First-principles data

formula, case, functional, remark, minimum log10 ratio of the uptake rate on Ru(0001) to that on SiOCH at 150 °C, "upper bound for the uptake rate on Ru(0001) relative to that on SiOCH, as log10, at 150 °C"
"clean Ru(0001) vs. methylated amorphous SiO2 as a proxy for SiOCH, with Si-CH3 and OH densities of 2.8 and 1.4 nm⁻²", "initial uptake of bis(ethylcyclopentadienyl)ruthenium after the inhibitor 2,2,6,6-tetramethyl-3,5-heptanedione (enol) (100 Pa; a full layer wherever it stays), precursor at 10 Pa", transition-state theory on r2SCAN+rVV10 (no better than guessing on published processes), "this method missed its lab check on sticking probabilities; first steps on ideal surfaces, not a film's selectivity; one patch of a glass that a learned potential made; the limits are for a further step that takes 1 s or no time; the slab may have a lower form; this approach missed its lab check on selectivity; uptake on Ru(0001) is rough; uptake on SiOCH may be too high", 4.7, 8.6